DFT results

r2SCAN+rVV10 gives an individual molybdenum adatom on a two-monolayer pseudomorphic rhenium film on Ru(0001) (remark: this method missed its lab check on metal adatoms; the added element's arrangement is assumed) an E_ads (vs. isolated atom, negative = bound) of -4.589 eV.